Simulation summary

[r²SCAN+rVV10] (010)-oriented orthorhombic NiCs2Po2 surface (space group Immm), 8.4 Å film: electron affinity (EA) = 2.66 eV
[DFT-HSE06] Ti2RuZn (space group P4/mmm), neutral Zn vacancy, 32-atom cell: density of states within about 0.4 eV of the Fermi energy = 0.412 states/eV per atom